bare W(110), TaCl5 adsorbed, 1.13 nm² cell by transition-state theory on r2SCAN+rVV10 -> Ea(molecular desorption, 250 °C) in the Arrhenius rate law 4.46 eV, log10 of the desorption prefactor of the molecularly adsorbed species in s⁻¹ at 250 °C 17.6, log10 of the molecular desorption rate constant in s⁻¹ at 150 °C -35.5, log10 of the molecular desorption rate constant in s⁻¹ at 250 °C -25.4, log10 of the molecular desorption rate constant in s⁻¹ at 350 °C -18.5, log10 of the molecular desorption rate constant in s⁻¹ at 450 °C -13.5
a-HfO2 with an OH site density of 6.7 sites/nm², WCl5 adsorbed, in-plane cell area 1.19 nm² by transition-state theory on rev-vdW-DF2//r2SCAN+rVV10 (remark: not checked against measurements; includes a rearrangement of the surface; one patch of a glass that a learned potential made) -> Ea(molecular desorption, 250 °C) in the Arrhenius rate law 2.47 eV, log10 of the molecular desorption rate constant in s⁻¹ at 150 °C -11.3, log10 of the molecular desorption rate constant in s⁻¹ at 250 °C -5.7, log10 of the molecular desorption rate constant in s⁻¹ at 350 °C -1.9, log10 of the molecular desorption rate constant in s⁻¹ at 450 °C 0.9
amorphous Ta2O5 with 4.7 OH per nm², carrying the product of Mo(CO)6 → Mo(CO)5* + CO, H2 adsorbed, 1.27 nm² cell by transition-state theory on HSE06-D3(BJ)//r2SCAN+rVV10 (remark: not checked against measurements; one patch of a glass that a learned potential made; the slab has a lower form) -> Ea(molecular desorption, 250 °C) in the Arrhenius rate law 0.05 eV, log10 of the molecular desorption rate constant in s⁻¹ at 150 °C 12.0, log10 of the molecular desorption rate constant in s⁻¹ at 250 °C 12.2, log10 of the molecular desorption rate constant in s⁻¹ at 350 °C 12.2, log10 of the molecular desorption rate constant in s⁻¹ at 450 °C 12.3
clean (0001) surface of ruthenium, tetrakis(dimethylamido)hafnium adsorbed on a full inhibitor layer of pivalic acid (bound by tBuCOOH → C5H9O2* + ½ H2; 3.8 per nm²), less one molecule per cell,, in-plane cell area 1.57 nm² by transition-state theory on optB88-vdW//r2SCAN+rVV10 (remark: not checked against measurements; with estimated vibrations) -> Ea(molecular desorption, 250 °C) in the Arrhenius rate law 1.16 eV, log10 of the molecular desorption rate constant in s⁻¹ at 150 °C 5.3, log10 of the molecular desorption rate constant in s⁻¹ at 250 °C 8.0, log10 of the molecular desorption rate constant in s⁻¹ at 350 °C 9.7
clean (110) surface of molybdenum, MoCl5 adsorbed on a full inhibitor layer of bis(dimethylamino)dimethylsilane (bound by SiMe2(NMe2)2 → SiC6H17N2* + ½ H2; 2.0 per nm²), in-plane cell area 1.54 nm² by transition-state theory on rev-vdW-DF2//r2SCAN+rVV10 (remark: not checked against measurements; the adsorbed precursor is ionized, so this holds only at about one per cell; with estimated vibrations) -> Ea(molecular desorption, 400 °C) in the Arrhenius rate law 2.09 eV, log10 of the molecular desorption rate constant in s⁻¹ at 250 °C -3.3, log10 of the molecular desorption rate constant in s⁻¹ at 400 °C 1.2, log10 of the molecular desorption rate constant in s⁻¹ at 550 °C 4.0
beta-Si3N4 (0001) with 6.0 OH and 6.0 NH groups per nm², bis(cyclopentadienyl)ruthenium adsorbed, in-plane cell area 1.50 nm² by transition-state theory on rev-vdW-DF2//r2SCAN+rVV10 (remark: not checked against measurements; the slab has a lower form) -> Ea(molecular desorption, 250 °C) in the Arrhenius rate law 0.42 eV, log10 of the molecular desorption rate constant in s⁻¹ at 150 °C 11.7, log10 of the molecular desorption rate constant in s⁻¹ at 250 °C 12.6
amorphous SiO2 with a methylated surface, used as a model of SiOCH, having 2.8 Si-CH3 and 1.4 OH per square nanometer, WF6 adsorbed, in-plane cell area 1.45 nm² by transition-state theory on ωB97M-V//r2SCAN+rVV10 (remark: not checked against measurements; one patch of a glass that a learned potential made; the slab may have a lower form) -> Ea(molecular desorption, 250 °C) in the Arrhenius rate law 0.38 eV, log10 of the molecular desorption rate constant in s⁻¹ at 150 °C 11.0, log10 of the molecular desorption rate constant in s⁻¹ at 250 °C 11.9, log10 of the molecular desorption rate constant in s⁻¹ at 350 °C 12.5, log10 of the molecular desorption rate constant in s⁻¹ at 450 °C 12.9
a-MoO3 with 4.1 OH/nm² (Mo native oxide model), MoCl5 adsorbed, in-plane cell area 1.46 nm² by transition-state theory on rev-vdW-DF2//r2SCAN+rVV10 (remark: not checked against measurements; one patch of a glass that a learned potential made) -> Ea(molecular desorption, 250 °C) in the Arrhenius rate law 0.91 eV, log10 of the molecular desorption rate constant in s⁻¹ at 150 °C 6.6, log10 of the molecular desorption rate constant in s⁻¹ at 250 °C 8.7, log10 of the molecular desorption rate constant in s⁻¹ at 350 °C 10.1, log10 of the molecular desorption rate constant in s⁻¹ at 450 °C 11.1
bare (100) face of TiN, MoO2Cl2 adsorbed on a full inhibitor layer of butyltrihydroxysilane (bound by Si(nBu)(OH)3 → SiC4H11O3* + ½ H2; 5.6 per nm²), less one molecule per cell,, in-plane cell area 1.78 nm² by transition-state theory on r2SCAN+rVV10 (remark: not checked against measurements; it binds more strongly between the inhibitors; with estimated vibrations) -> Ea(molecular desorption, 400 °C) in the Arrhenius rate law 1.11 eV, log10 of the desorption prefactor of the molecularly adsorbed species in s⁻¹ at 400 °C 19.1, log10 of the molecular desorption rate constant in s⁻¹ at 250 °C 8.4, log10 of the molecular desorption rate constant in s⁻¹ at 400 °C 10.8, log10 of the molecular desorption rate constant in s⁻¹ at 550 °C 12.3
a-InGaZnO4 with an OH site density of 6.9 sites/nm², tetrakis(dimethylamido)hafnium adsorbed on a full inhibitor layer of aniline (bound by aniline + OH* → C6H6N* + H2O; 4.3 per nm²), in-plane cell area 1.16 nm² by transition-state theory on HSE06-D3(BJ)//r2SCAN+rVV10 (remark: not checked against measurements; one patch of a glass that a learned potential made; the slab has a lower form; with estimated vibrations) -> Ea(molecular desorption, 250 °C) in the Arrhenius rate law 0.75 eV, log10 of the molecular desorption rate constant in s⁻¹ at 150 °C 10.2, log10 of the molecular desorption rate constant in s⁻¹ at 250 °C 11.9, log10 of the molecular desorption rate constant in s⁻¹ at 350 °C 13.0
OH-terminated a-WO3 (4.1 OH/nm²) as a model for tungsten native oxide, HfI4 adsorbed, in-plane cell area 1.46 nm² by transition-state theory on rev-vdW-DF2//r2SCAN+rVV10 (remark: not checked against measurements; one patch of a glass that a learned potential made) -> Ea(molecular desorption, 250 °C) in the Arrhenius rate law 0.96 eV, log10 of the molecular desorption rate constant in s⁻¹ at 150 °C 6.3, log10 of the molecular desorption rate constant in s⁻¹ at 250 °C 8.5, log10 of the molecular desorption rate constant in s⁻¹ at 350 °C 10.0, log10 of the molecular desorption rate constant in s⁻¹ at 450 °C 11.0
buckled-dimer p(2×2) phase of the clean (100) face of silicon, AsH3 adsorbed, in-plane cell area 1.18 nm² by transition-state theory on optB88-vdW//r2SCAN+rVV10 (remark: not checked against measurements) -> Ea(molecular desorption, 250 °C) in the Arrhenius rate law 0.75 eV, log10 of the molecular desorption rate constant in s⁻¹ at 150 °C 6.5, log10 of the molecular desorption rate constant in s⁻¹ at 250 °C 8.2, log10 of the molecular desorption rate constant in s⁻¹ at 350 °C 9.4, log10 of the molecular desorption rate constant in s⁻¹ at 450 °C 10.2
hydroxylated monoclinic ZrO2(-111), with 4.5 bridging OH per nm², Mo(C6H6)2 adsorbed, 1.33 nm² cell by transition-state theory on optB88-vdW//r2SCAN+rVV10 (remark: not checked against measurements; a structure isn't fully relaxed) -> Ea(molecular desorption, 250 °C) in the Arrhenius rate law 0.83 eV, log10 of the molecular desorption rate constant in s⁻¹ at 150 °C 6.5, log10 of the molecular desorption rate constant in s⁻¹ at 250 °C 8.4, log10 of the molecular desorption rate constant in s⁻¹ at 350 °C 9.7, log10 of the molecular desorption rate constant in s⁻¹ at 450 °C 10.6
a-Al2O3 with an OH site density of 7.2 sites/nm², bis(tert-butylimido)bis(dimethylamido)molybdenum adsorbed on a full inhibitor layer of acetylacetone (enol) (bound by Hacac + OH* → C5H7O2* + H2O; 3.6 per nm²), less one molecule per cell,, in-plane cell area 1.11 nm² by transition-state theory on ωB97M-V//r2SCAN+rVV10 (remark: not checked against measurements; crowded by its periodic images; one patch of a glass that a learned potential made; the slab has a lower form; with estimated vibrations) -> Ea(molecular desorption, 250 °C) in the Arrhenius rate law 1.13 eV, log10 of the molecular desorption rate constant in s⁻¹ at 150 °C 6.2, log10 of the molecular desorption rate constant in s⁻¹ at 250 °C 8.8, log10 of the molecular desorption rate constant in s⁻¹ at 350 °C 10.5
a-TiO2 with an OH site density of 4.1 sites/nm², trimethoxy(propyl)silane adsorbed, in-plane cell area 1.46 nm² by transition-state theory on HSE06-D3(BJ)//r2SCAN+rVV10 (remark: not checked against measurements; one patch of a glass that a learned potential made) -> Ea(molecular desorption, 250 °C) in the Arrhenius rate law 1.38 eV, log10 of the molecular desorption rate constant in s⁻¹ at 150 °C 4.0, log10 of the molecular desorption rate constant in s⁻¹ at 250 °C 7.2, log10 of the molecular desorption rate constant in s⁻¹ at 350 °C 9.3, log10 of the molecular desorption rate constant in s⁻¹ at 450 °C 10.8
clean (111) surface of platinum, tricarbonyl(trimethylenemethane)ruthenium adsorbed on a full inhibitor layer of trimethoxy(propyl)silane (bound by Si(nPr)(OMe)3 → SiC6H15O3* + ½ H2; 1.8 per nm²), less one molecule per cell,, in-plane cell area 1.67 nm² by transition-state theory on r2SCAN+rVV10 (remark: not checked against measurements; with estimated vibrations) -> Ea(molecular desorption, 250 °C) in the Arrhenius rate law 3.73 eV, log10 of the desorption prefactor of the molecularly adsorbed species in s⁻¹ at 250 °C 18.9, log10 of the molecular desorption rate constant in s⁻¹ at 150 °C -25.5, log10 of the molecular desorption rate constant in s⁻¹ at 250 °C -17.0, log10 of the molecular desorption rate constant in s⁻¹ at 350 °C -11.3
pristine C54-TiSi2(001), tetrakis(dimethylamido)hafnium adsorbed on a full inhibitor layer of butanal (bound by butanal → C4H7O* + H*; 3.8 per nm²), in-plane cell area 1.57 nm² by transition-state theory on optB88-vdW//r2SCAN+rVV10 (remark: not checked against measurements; the inhibitors move aside, over an unknown barrier; the slab has a lower form; with estimated vibrations) -> Ea(molecular desorption, 250 °C) in the Arrhenius rate law 1.18 eV, log10 of the molecular desorption rate constant in s⁻¹ at 150 °C 5.0, log10 of the molecular desorption rate constant in s⁻¹ at 250 °C 7.7, log10 of the molecular desorption rate constant in s⁻¹ at 350 °C 9.5
bare Cu(111), MoCl5 adsorbed on a full inhibitor layer of pyridine (bound by pyridine → C5H4N* + ½ H2; 4.7 per nm²), less one molecule per cell,, 1.48 nm² cell by transition-state theory on optB88-vdW//r2SCAN+rVV10 (remark: not checked against measurements; with estimated vibrations) -> Ea(molecular desorption, 400 °C) in the Arrhenius rate law 2.83 eV, log10 of the molecular desorption rate constant in s⁻¹ at 250 °C -9.6, log10 of the molecular desorption rate constant in s⁻¹ at 400 °C -3.5, log10 of the molecular desorption rate constant in s⁻¹ at 550 °C 0.4
bare Co(0001), MoF6 adsorbed, 0.84 nm² cell by transition-state theory on optB88-vdW//r2SCAN+rVV10 (remark: not checked against measurements) -> Ea(molecular desorption, 250 °C) in the Arrhenius rate law 1.34 eV, log10 of the molecular desorption rate constant in s⁻¹ at 150 °C -0.4, log10 of the molecular desorption rate constant in s⁻¹ at 250 °C 2.7, log10 of the molecular desorption rate constant in s⁻¹ at 350 °C 4.8, log10 of the molecular desorption rate constant in s⁻¹ at 450 °C 6.2
bare WC(0001), ending in W, (dimethylamino)trimethylsilane adsorbed, in-plane cell area 0.88 nm² by transition-state theory on r2SCAN+rVV10 (remark: not checked against measurements; a lower, reacted state exists) -> Ea(molecular desorption, 250 °C) in the Arrhenius rate law 1.26 eV, log10 of the desorption prefactor of the molecularly adsorbed species in s⁻¹ at 250 °C 19.2, log10 of the molecular desorption rate constant in s⁻¹ at 150 °C 4.2, log10 of the molecular desorption rate constant in s⁻¹ at 250 °C 7.1, log10 of the molecular desorption rate constant in s⁻¹ at 350 °C 9.0, log10 of the molecular desorption rate constant in s⁻¹ at 450 °C 10.4